Calculated properties

the (1 1 2) cubic Pt surface [Fm-3m, No. 225] (miscut from (111), without reconstruction) was studied in DFT-PBEsol (remark: not checked against measurements), where its surface energy per unit area equals 2.08 J/m2. As measured, Pt (Fm-3m) has a mean surface energy of 2.28 J/m² (solid at melting point).
Within LDA on r²SCAN+rVV10 geometries, a free-standing θ-Al2O3(010) slab (C2/m) with 9 cation layers (indices defined for lattice constants 11.8, 2.9, 5.6 Å, nothing adsorbed) (remark: not checked against measurements) is found to have a surface energy per unit area (mean of both faces) of 2.02 J/m2 and an energy with respect to the bulk α phase (corundum structure, space group R-3c) of 575.4 meV per cation.
a t-HfO2 (112) slab in vacuum (P42/nmc, 8 cation layers) (2 adsorbed H2O per face per 36 Å² surface unit cell, indices based on a 3.6 × 3.6 × 5.2 Å unit cell) was studied in r²SCAN+rVV10 (remark: this method missed its lab check; it may have no barrier to the lower form; only metastable), where its surface energy per unit area (mean of both faces, relative to the crystal and free H2O at 0 K) equals 0.20 J/m2.
a free-standing (110) film of 6 cation layers cut from tetragonal (P42/nmc) ZrO2 (indexed on a 3.6 × 3.6 × 5.2 Å cell, with 2 × (O added as a peroxide) on each face per 26 Å² cell) was studied in one-shot HSE06 on r²SCAN+rVV10 orbitals and geometries (remark: not checked against measurements; it may have no barrier to the lower form; only metastable), where its surface energy per unit area (mean of both faces, relative to the crystal and free O2 at 0 K) equals 2.00 J/m2 and its ΔE vs. bulk m-phase (P21/c) and free O2 at 0 K equals 647.3 meV per cation.
an M-phase (P21/c) Hf0.5Zr0.5O2 (110) film with 8 layers of metal ions and vacuum on both sides (interleaved Hf and Zr planes, top and bottom surfaces each with 1 HF adsorbed per 38 Å² cell) was studied in PBEsol on r²SCAN+rVV10 geometries (remark: not checked against measurements), where its surface energy per unit area (mean of both faces, relative to the crystal and free HF at 0 K) equals 0.49 J/m2, its ΔE vs. bulk m-phase (P21/c) and free HF at 0 K equals 145.7 meV per cation, its energy of the parent bulk crystal relative to the bulk monoclinic (P21/c) phase equals 0.1 meV per cation and its energy of adsorption on the initially bare film, per HF (negative when energetically favoured) equals -2.293 eV.
The (7 7 -1) surface of Ir [Fm-3m] (unreconstructed, vicinal to (110)) was studied in r²SCAN+rVV10 on rescaled PBEsol geometries (remark: not checked against measurements; run without spin, though a magnetic state lies lower), where its surface energy per unit area equals 3.45 J/m2.
a free-standing rock-salt (Fm-3m) ZnO(100) slab with 8 cation layers ((2×2) surface cell of 36 Å², 4 H2O adsorbed per side) was studied in PBEsol on r²SCAN+rVV10 geometries (remark: the same calculation in r2SCAN+rVV10 missed its lab check), where its surface energy per unit area (mean of both faces, relative to the crystal and free H2O at 0 K) equals -0.65 J/m2 and its energy of adsorption on the initially bare film, per H2O (negative when energetically favoured) equals -0.782 eV.
a free-standing rutile (P42/mnm) GeO2(101) slab with 6 cation layers (p(2×1), both faces with 2 O replaced by 2 F apiece, per 46 Å² cell) was studied in PBEsol on r²SCAN+rVV10 geometries (remark: not checked against measurements), where its surface energy per unit area (mean of both faces, relative to the crystal and free HF and H2O at 0 K) equals 0.61 J/m2, its E_rel (ref. bulk P42/mnm rutile + free HF + free H2O, T = 0 K) equals 146.2 meV per cation, its formation energy of the F-substituted slab from the clean slab and HF with loss of H2O, per O replaced by 2 F (negative if favourable) equals -1.446 eV and its magnitude of the vacuum-level step across the film equals 0.00 eV.
Within PBEsol on r²SCAN+rVV10 geometries, the 5-cation-layer CeO2(111) slab (fluorite, Fm-3m) in vacuum (surface peroxide formed by adding 2 O to each face of the 51 Å² cell) (remark: not checked against measurements) is found to have a surface energy per unit area (mean of both faces, relative to the crystal and free O2 at 0 K) of 0.94 J/m2, an energy referenced to the cubic fluorite bulk (Fm-3m) and gaseous O2 at 0 K of 299.7 meV per cation, a reaction energy per O added to the bare film as a peroxide from O2 (negative if favourable) of 0.183 eV and a magnitude of the vacuum-level step across the film of 0.00 eV.
Within r²SCAN+rVV10 on rescaled PBEsol geometries, the (2 4 3) cubic NTi surface [Fm-3m, No. 225] (unreconstructed step, vicinal (111) with Ti-terminated terraces, lowest-energy edge in PBEsol at midway chemical potentials, least-coordinated atom Ti (3 neighbours), 1 extra N atom per period compared with bulk and terraces) (remark: not checked against measurements; run without spin, though a magnetic state lies lower) is found to have a surface energy per unit area (chemical potentials midway between the pure elements' limits) of 3.80 J/m2.
Within PBEsol on r²SCAN+rVV10 geometries, a free-standing rutile (P42/mnm) TiO2(001) slab with 10 cation layers ((2×2) surface cell of 84 Å², 4 HF adsorbed per side) (remark: not checked against measurements) is found to have a surface energy per unit area (mean of both faces, relative to the crystal and free HF at 0 K) of -0.05 J/m2 and an energy of adsorption on the initially bare film, per HF (negative when energetically favoured) of -1.782 eV.
the (11-29) hexagonal Ti surface [P63/mmc, No. 194] (miscut from (0001), without reconstruction) was studied in DFT-PBEsol (remark: not checked against measurements), where its surface energy per unit area equals 2.28 J/m2. In the lab, Ti (phase not stated) shows a mean surface energy of 1.7 J/m² (high temperature, printed temperature unit doubtful).
a free-standing (10-10) film of 10 cation layers cut from α (corundum, R-3c) Ga2O3 (indexed on a 5.0 × 5.0 × 13.4 Å cell, bare) was studied in LDA on r²SCAN+rVV10 geometries (remark: not checked against measurements), where its surface energy per unit area (mean of both faces) equals 1.86 J/m2, its E − E_bulk (β, C2/m) equals 383.3 meV per cation, its energy of the parent crystal relative to bulk β (C2/m) equals -6.1 meV per cation and its magnitude of the vacuum-level step across the film equals 0.00 eV.
Within LDA on rescaled PBEsol geometries, the (354) surface of Co [Fm-3m] (unreconstructed, vicinal to (111)) (remark: not checked against measurements) is found to have a surface energy per unit area of 3.02 J/m2. Experimentally, Co (Fm-3m) has a mean surface energy of 1.95 J/m² (solid-vapour, near melting point).